First-principles data

With PBE, we obtain for the (100) surface of In2GaP3 [I-4m2] (film 6.1 angstroms in thickness) an ionization potential of 5.18 eV. With PBEsol, we obtain for the (010) surface of MnFeB2 [Pmc21] (film 8.1 angstroms in thickness) a specific surface energy of 3.49 J/m².